First-principles data

r2SCAN+SOC run on Ag3Te2 (silver telluride) [P-42_1m], (001) facet, film 10.2 angstroms in thickness finished: computed Eg = 0.00 eV